Computed values

Task: estimate the r2SCAN+SOC result for C4NbTa2Ti(110) surface [P4/mmm] (4.4 Å slab).
Answer: workfunction 3.4 eV

Q: What does HSE03 give for a two-dimensional crystal of HfSTe5Zr2 [Cm] (1-layer)?
A: The workfunction is 4.9 eV.

Q: What does hybrid DFT (HSE06) give for the (10-11) surface of AlB2-type VB2 [P6/mmm] (7.8 Å film)?
A: The workfunction is 4.5 eV.
In the lab, VB2 (P6/mmm) shows a work function of 4.03 eV (298 K).

Q: What does rMGGAC give for a (110) slab of B2Ru (thickness ~7 Å, C replacing the outermost B atoms)?
A: The workfunction is 5.4 eV.

Task: estimate the hybrid DFT (HSE06) result for FePd5(010) surface [Cmmm] (5.7 Å slab) (remark: doubtful).
Answer: workfunction 4.9 eV

Q: What does DFT-PBEsol give for a (100) slab of EuFSbZn (thickness ~8 Å, Bi replacing the outermost Sb atoms)?
A: The workfunction is 3.0 eV.

Q: What does SOGGA give for the (10-10) surface of Zr3Pt2AuAl3 [P-62m] (17.7 Å film)?
A: The workfunction is 3.7 eV.

Task: estimate the DFT (r2SCAN) result for HfNb2Sb(001) surface [Cmcm] (5.3 Å slab).
Answer: workfunction 3.8 eV